First-principles data

MnCu2Al Heusler alloy (Fm-3m), (110) surface, 8.3 Å film; TM; electron work function 4.60 eV
Ag₃Pt, thin film exposing the (112̄0) face, approx. thickness: 8 Å, orientation: {110} (parent cubic basis); r²SCAN; electron work function 4.25 eV
Ti₆HfSiC₄ (P6̄m2, hexagonal), Ag-on-Ti substitution (site 2 of 3), on 1 of 24 sublattice sites; r²SCAN; near-Fermi-level density of states (DOS, window half-width ≈ 0.4 eV) 0.429 states/eV per atom
GaIn₇Te₃Se₅ (P3m1, trigonal), neutral Se vacancy (site 2 of 5), 48-atom supercell, referenced to the pure elements; r²SCAN+D4 (remark: doubtful: it includes the strain energy of another functional's geometry); formation enthalpy 2.84 eV
InNa₄Br₅ (110) (I4/m, tetragonal), 13.5-Å-thick slab; HSE06; theoretical minimum vertical band gap 3.492 eV
Cd₃BeS₂Te₂ (R3m, rhombohedral), neutral interstitial H, 32-atom supercell, referenced to the pure elements; optPBE-vdW (remark: doubtful: it includes the strain energy of another functional's geometry); formation enthalpy 1.78 eV
Ga₂Pt₃Sr (P6/mmm, hexagonal), neutral Ga vacancy, 36-atom supercell, referenced to the pure elements; r²SCAN; formation enthalpy 1.96 eV
Pd4In3Al (R3), neutral N interstitial, 32-atom cell; HISS (remark: doubtful); near-Fermi-level density of states (DOS, window half-width ≈ 0.4 eV) 0.196 states/eV per atom
NiRe2O8 (P-3m1); HISS; theoretical E_gap 5.73 eV
thorium(IV) carbide, thin film exposing the (001) face, around 8 angstroms thick, outermost thorium swapped out for niobium; GGA-PBEsol; nearest-neighbor distance averaged over all atoms 2.248 Å; z_max − z_min of the atomic positions 4.740 Å; shortest interatomic distance between a substituted site and the remainder of the film 2.126 Å
Hf₂SSe₃ (P2/m, monoclinic), ultrathin sheet, 1-layer slab; rVV10; hole effective mass mh* harmonically averaged over directions 0.192 m0
ScCuIn (P63/mmc), (11-20) surface, 9.0 Å film; BEEF-vdW; electron work function 4.40 eV
CdMgSSe (P3m1, trigonal), As-on-S substitution (next to 3 Cd and 1 Mg), on 1 of 8 sublattice sites; r²SCAN; a 4.187 Å; c-axis lattice parameter 13.72 Å; doped-site bond distance d_avg, averaged over the 4 nearest neighbours 2.608 Å; relative change in volume per atom 0.847 %
RhLa₂Ge (Amm2, orthorhombic), neutral Rh vacancy, 24-atom supercell, referenced to the pure elements; PET-MAD-S 1.6 (machine-learned potential); formation enthalpy 1.52 eV
SrSnSeTe (Pmm2), neutral Sn-on-Sr antisite, 32-atom cell, from the pure elements; MS1 (remark: doubtful: it includes the strain energy of another functional's geometry); formation enthalpy 3.62 eV
SrMg2Rh2 (P4/mbm), neutral Sr-on-Mg antisite, 30-atom cell; rev-vdW-DF2; near-Fermi-level density of states (DOS, window half-width ≈ 0.4 eV) 0.458 states/eV per atom
Ca4Al6O13 (I-43m), Ti substituting for Al, 1 in 12; HSE06 (remark: doubtful: it includes the strain energy of another functional's geometry); substitution energy 1.20 eV
VZr₂N₂ (110) (C2/m, monoclinic), 16.4-Å-thick slab; r²SCAN+SOC; theoretical E_gap 0.00 eV
Ir₃Rh₂CoSr₃Ge₆ (F222, orthorhombic); optB88-vdW; theoretical E_gap 0.00 eV
InSc₄C₂S (P6̄m2, hexagonal), neutral interstitial N, 32-atom supercell, referenced to the pure elements; vdW-DF-C09 (remark: doubtful: it includes the strain energy of another functional's geometry); formation enthalpy -1.19 eV
Ir₂CaBaO₈ (C2, monoclinic); r²SCAN; mass density 6.144 g/cc; nearest-neighbor distance averaged over all atoms 1.997 Å; c-axis lattice parameter 6.197 Å; mean interatomic distance between barium and its 6 nearest neighbouring atoms 2.632 Å; mean interatomic distance between calcium and its 6 nearest neighbouring atoms 2.387 Å
TiHf2NbO8 (Cmmm), neutral Li interstitial, 24-atom cell, from the pure elements; r²SCAN+D3(BJ) (remark: doubtful: it includes the strain energy of another functional's geometry); formation enthalpy -0.58 eV
V5W2Cr (I4/mmm), (100) surface, 8.5 Å film; r²SCAN; nearest-neighbor distance averaged over all atoms 2.490 Å; geometric slab thickness excluding atomic radii 6.324 Å; minimum interatomic distance 2.364 Å
NaIBr₃ (001) (P1̄, triclinic), 16.1-Å-thick slab; HSE06; theoretical minimum vertical band gap 2.708 eV
PbHgO₃ (112̄0) (R3̄, rhombohedral), 5.8-Å-thick slab; SCAN (remark: doubtful: it includes the strain energy of another functional's geometry); surface energy 0.66 J m⁻²
TaW2Mo4 (Cm), (010) surface, 4.7 Å film; HSE12s; electron work function 3.67 eV
AuIrTi, thin film exposing the (100) face, film thickness ~13 Å, plane indexed on the ordered lattice, Ag replacing the outermost Au atoms; HSE06; theoretical E_gap 0.00 eV
Ta₃Ti₅C₄ (Cm, monoclinic), B-on-C substitution (next to 2 Ta and 4 Ti), on 1 of 8 sublattice sites; MS1; near-Fermi-level density of states (DOS, window half-width ≈ 0.4 eV) 0.570 states/eV per atom
Fe₂Mg (101̄0) (P6₃/mmc, hexagonal), 12.4-Å-thick slab; HSE06 (remark: doubtful: the cells may be in different spin or electronic states, so their differences needn't come from the stated change); near-Fermi-level density of states (DOS, window half-width ≈ 0.2 eV) 0.301 states/eV per atom; spin polarisation near the Fermi level 9.58 %; largest local spin magnetic moment μ_spin 3.293 μB
Ga₄Au₃Sr (P4/mmm, tetragonal); GGA-PBEsol; mean atomic volume 20.3 Å³/atom
Pd₄Sr₂Ge₃Si (P4̄m2, tetragonal), neutral antisite Ge on the Pd sublattice (site 2 of 3), supercell of 30 atoms; r²SCAN; mean radial displacement of the defect's first coordination shell (positive outward) 0.050 Å; largest atomic shift in the host crystal 0.073 Å
Pt3Cu2Al10 (I4/mmm), Co substituting for Cu, 1 in 4; r²SCAN; substitution energy -0.02 eV